First-principles data

With HSE06 ΔSCF on r2SCAN geometries, we obtain for a Zn atom (with a share of the trapped electrons; neighbours O at 1.92 and 1.95 Å; nearest metal In at 2.53 Å; 2.09 Å from the defect) at an O vacancy (charge 0; the missing O was bonded to 2 In and 1 Zn; nearest metals In at 1.8 Å, Zn at 2.1 Å, In at 2.5 Å, Ga at 3.1 Å and Ga at 3.6 Å) in low-density amorphous structure of InGaZnO4 at 5.24 grams per cubic centimetre (remark: not checked against measurements; a learned potential made the glass) a XPS chemical shift ΔEb of the Zn 2p level relative to its mean in the defect-free film of 0.60 eV.